First-principles data

* Co3 Ge2 Ni3 Si2 [Cm]: PET-OMat-S (machine-learned potential) Hill shear modulus 65.62 GPa, VRH Young's modulus 175.8 GPa, Poisson's ratio (Hill) 0.339, longitudinal sound velocity vl (polycrystalline) 6.043 km/s, transverse elastic wave velocity in the polycrystal 2.983 km/s, Debye temperature ΘD from the average sound velocity 429.8 K
* Mn3 Ti2 W1 [P4/mmm]: r2SCAN volume 13.2 Å^3/atom
* antiperovskite tetracobalt nitride, -1% [001] uniaxial strain: SCAN volume 10.1 Å^3/atom
* Al1 Cu2 Ni2 Rh1 [Imm2]: r2SCAN (remark: doubtful: the average over energy may be far from the value at the Fermi level itself, and can even change the other way) electronic density of states near the Fermi level (within about 0.2 eV) 0.807 states/eV per atom